With LAK on r2SCAN geometries, we obtain for a Zn atom (neighbours O at 1.94, 1.98, 2.05, 2.22 and 2.27 Å; nearest metal Ga at 3.12 Å; 3.34 Å from the defect) at an O vacancy with one H 3.6 Å away (charge 0; as H on metal; the missing O was bonded to 2 Ga and 1 Zn; the metals nearest to the vacant site are Ga at 1.6 Å, Ga at 1.8 Å, Zn at 2.1 Å, Ga at 3.2 Å and Ga at 3.3 Å) in amorphous Ga-Zn oxide (Ga:Zn = 2:1) (remark: not checked against measurements; a learned potential made the glass; the isotropic part lacks core polarization; this form is never the stable one in HSE06) an isotropic HFCC of ⁶⁷Zn of 13.3 MHz, a ⁶⁷Zn hyperfine coupling A_xx (smallest-magnitude principal value) of 11.9 MHz, a ⁶⁷Zn hyperfine principal value (intermediate in magnitude) of 12.5 MHz and a largest-magnitude principal component of the zinc-67 hyperfine interaction of 15.4 MHz.
With LAK on r2SCAN geometries, we obtain for a Zn atom (neighbours O at 1.93, 1.96, 2.02 and 2.07 Å; nearest metal In at 2.86 Å; 4.72 Å from the defect) at an O vacancy with one H 2.4 Å away (charge 0; as H on metal; the missing O was bonded to 2 In and 2 Zn; the metals nearest to the vacant site are In at 1.8 Å, In at 2.0 Å, In at 2.5 Å, Zn at 2.5 Å and Zn at 2.8 Å) in a-InGaZnO (In:Ga:Zn = 5:1:6) (remark: not checked against measurements; a learned potential made the glass; it may ionize in a larger cell; the isotropic part lacks core polarization; this form is never the stable one in HSE06) an isotropic HFCC of ⁶⁷Zn of 13.4 MHz, a ⁶⁷Zn hyperfine coupling A_xx (smallest-magnitude principal value) of 12.6 MHz, a ⁶⁷Zn hyperfine principal value (intermediate in magnitude) of 12.9 MHz and a largest-magnitude principal component of the zinc-67 hyperfine interaction of 14.8 MHz.
Calculations on a Zn atom (neighbours O at 1.87 and 1.88 Å; nearest metal Zn at 2.59 Å; 2.51 Å from the defect) at an O vacancy holding one H (charge 0; as H on metal; the missing O was bonded to 1 Ga and 3 Zn; nearest metals Ga at 2.0 Å, Zn at 2.0 Å, Zn at 2.5 Å, Zn at 2.5 Å and Zn at 2.8 Å) in amorphous oxide of Ga and Zn in the atomic ratio 1:2 with HSE06 on r2SCAN geometries (remark: not checked against measurements; a learned potential made the glass; the isotropic part lacks core polarization; this form is never the stable one in HSE06) yield an isotropic HFCC of ⁶⁷Zn of 318 MHz, a ⁶⁷Zn hyperfine coupling A_xx (smallest-magnitude principal value) of 304 MHz, a ⁶⁷Zn hyperfine principal value (intermediate in magnitude) of 310 MHz and a largest-magnitude principal component of the zinc-67 hyperfine interaction of 339 MHz.